{"formula": "LaY2Mg3Ir2Pt", "sg": "Amm2", "xc": "r2SCAN", "remark": "metallic, and in good metals electrons carry most of the heat", "bulk over shear modulus": 2.63, "longitudinal sound speed [km/s]": 4.04, "transverse sound speed [km/s]": 2.03, "mean sound speed [km/s]": 2.28, "Debye temperature [K]": 245, "minimum lattice thermal conductivity [W/(m K)]": 0.59}
{"formula": "Mg6Pd5Zn", "sg": "Immm, no. 71", "xc": "r2SCAN", "remark": "metallic, and in good metals electrons carry most of the heat", "bulk over shear modulus": 2.85, "longitudinal sound speed [km/s]": 4.64, "transverse sound speed [km/s]": 2.27, "mean sound speed [km/s]": 2.55, "Debye temperature [K]": 302, "minimum lattice thermal conductivity [W/(m K)]": 0.81}
{"formula": "Sr2MgAsP", "sg": "Cmc21", "xc": "r2SCAN+rVV10", "bulk over shear modulus": 1.58, "longitudinal sound speed [km/s]": 4.78, "transverse sound speed [km/s]": 2.80, "mean sound speed [km/s]": 3.11, "Debye temperature [K]": 307, "minimum lattice thermal conductivity [W/(m K)]": 0.63}
{"formula": "Sc4NiAu2Zn", "sg": "R-3m, no. 166", "xc": "r2SCAN", "remark": "metallic, and in good metals electrons carry most of the heat", "bulk over shear modulus": 2.57, "longitudinal sound speed [km/s]": 4.53, "transverse sound speed [km/s]": 2.29, "mean sound speed [km/s]": 2.57, "Debye temperature [K]": 290, "minimum lattice thermal conductivity [W/(m K)]": 0.73}
{"formula": "La5YAs6", "sg": "C2/m, no. 12", "xc": "r2SCAN+rVV10", "remark": "metallic, and in good metals electrons carry most of the heat", "bulk over shear modulus": 1.59, "longitudinal sound speed [km/s]": 4.75, "transverse sound speed [km/s]": 2.78, "mean sound speed [km/s]": 3.08, "Debye temperature [K]": 300, "minimum lattice thermal conductivity [W/(m K)]": 0.61}
{"formula": "Cr2Ga", "sg": "I4/mmm, no. 139", "xc": "r2SCAN", "remark": "metallic, and in good metals electrons carry most of the heat", "bulk over shear modulus": 1.03, "longitudinal sound speed [km/s]": 5.65, "transverse sound speed [km/s]": 3.67, "mean sound speed [km/s]": 4.03, "Debye temperature [K]": 503, "minimum lattice thermal conductivity [W/(m K)]": 1.3}
{"formula": "PdAuO2", "sg": "C2/m", "xc": "r2SCAN", "bulk over shear modulus": 3.68, "longitudinal sound speed [km/s]": 4.13, "transverse sound speed [km/s]": 1.84, "mean sound speed [km/s]": 2.08, "Debye temperature [K]": 258, "minimum lattice thermal conductivity [W/(m K)]": 0.75}
{"formula": "Y5Cu4In", "sg": "P4/mmm, no. 123", "xc": "r2SCAN", "remark": "metallic, and in good metals electrons carry most of the heat", "bulk over shear modulus": 2.04, "longitudinal sound speed [km/s]": 4.39, "transverse sound speed [km/s]": 2.39, "mean sound speed [km/s]": 2.67, "Debye temperature [K]": 284, "minimum lattice thermal conductivity [W/(m K)]": 0.65}